Calculated properties

KCaCl3 in Cmcm, neutral Cl vacancy (site 1 of 2), 30-atom cell by HSE06 hybrid DFT → computed width of the largest electronic gap close to E$_{F}$ 4.683 eV, computed E$_{gap}$ (HOMO-LUMO) 1.195 eV, total spin magnetic moment of the cell 1 Bohr magnetons, largest atomic spin magnetic moment 0.041 Bohr magnetons
low cristobalite (SiO$_{2}$), C substitutional on O (C$_{\mathrm{O}}$), 6.25% C substitution by DD-r2SCANH → computed width of the largest electronic gap close to E$_{F}$ 7.614 eV, computed E$_{gap}$ (HOMO-LUMO) 7.614 eV, total spin magnetic moment of the cell 2 Bohr magnetons, largest atomic spin magnetic moment 0.885 Bohr magnetons; vs expt.: undoped SiO2 (phase not stated): band gap 9.0 eV (300 K)